First-principles data

crystal & functional & remark & N-Si distance in the transition state (breaking bond) [Å] & N-H distance in the transition state (forming bond) [Å] & magnitude of the transition state's imaginary frequency (rigid slab) [cm-1] & net Bader charge on the adsorbate in the transition state [e] & zero-point correction to the forward barrier [eV] \\
\hline
SiN(CH3)2(ads) + H(ads) → HN(CH3)2(ads) + Si(ads) on Si-terminated NiSi2(111) & rev-vdW-DF2 & the saddle is only one stage's, and another may be higher; DFT didn't follow the whole path & 1.84 & 1.44 & 1009 & 0.01 & -0.06 \\